DFT results

[HSE] CaAuBi in F-43m: calculated energy gap including spin-orbit interaction = 0.00 eV
[r2SCAN+rVV10] lanthanum zirconium antimonide (La3ZrSb5) in P6_3/mcm: calculated energy gap including spin-orbit interaction = 0.00 eV
[r²SCAN] La-Ag-Sn compound LaAg6Sn6 in Immm: calculated energy gap including spin-orbit interaction = 0.00 eV
[HSE] SnSbO4 in I4_1md: calculated energy gap including spin-orbit interaction = 0.00 eV
[r²SCAN] Hf-Ir-Zn compound HfIrZn2 in Pmmn: calculated energy gap including spin-orbit interaction = 0.00 eV
[r²SCAN] Ni-Pt compound NiPt2 in Pnma: calculated energy gap including spin-orbit interaction = 0.00 eV
[r²SCAN] Mg12InSn3 in P4/mmm: calculated energy gap including spin-orbit interaction = 0.00 eV
[r²SCAN] lanthanum palladium platinum phosphide (La2Pd2Pt6P) in Amm2: calculated energy gap including spin-orbit interaction = 0.00 eV
[r²SCAN] calcium yttrium tin carbide (CaY2SnC) in P4/mmm: calculated energy gap including spin-orbit interaction = 0.00 eV
[r²SCAN] Ru-Ir-Ga compound RuIr5Ga6 in Immm: calculated energy gap including spin-orbit interaction = 0.00 eV
[r2SCAN+rVV10] CeNpSe2S in Cmcm: calculated energy gap including spin-orbit interaction = 0.00 eV
[r²SCAN] VPd5Pt5 in P1: calculated energy gap including spin-orbit interaction = 0.00 eV
[r2SCAN+rVV10] copper indium titanium telluride (CuInTiTe3) in Cmcm: calculated energy gap including spin-orbit interaction = 0.00 eV
[r²SCAN] Li3La3PbSn2 in P-62m: calculated energy gap including spin-orbit interaction = 0.00 eV
[r²SCAN] LaMgPt2Ga2 in P-3m1: calculated energy gap including spin-orbit interaction = 0.00 eV
[r²SCAN] cesium rubidium osmium oxide (Cs2RbOs3O12) in R-3m: calculated energy gap including spin-orbit interaction = 0.00 eV